InAl3P4 (P3m1), +6.75% shear strain between [0001] and [1-100]
functional: HSE06
calculated Eg: 2.1 eV

Ag2TeI4 (I4/m), +0.8% biaxial strain in the (100) plane
functional: PBEsol
wavenumber of the lowest-lying optical phonon at the Brillouin zone centre (negative if imaginary): 33.57 cm⁻¹

SnSi4 (R-3m)
functional: r²SCAN
volume per atom: 23 Å³ per atom

La3Al4Ge2 (P-62m)
functional: LDA
volume per atom: 22 Å³ per atom